Computed values

Calculations on an O atom (bonded to 1 In and 3 Zn; 3.65 Å from the defect) at an O vacancy (charge +2; the missing O was bonded to 1 In, 2 Ga and 1 Zn; nearest metals In at 2.2 Å, Zn at 2.4 Å, Ga at 2.5 Å, Ga at 2.8 Å and In at 3.1 Å) in amorphous InGaZnO4 generated with a cooling rate of 3 K/ps with HSE06 on r2SCAN geometries (remark: such values missed their lab check; a learned potential made the glass) yield a ¹⁷O quadrupole coupling C_Q (eQV_zz/h) of 1.60 MHz.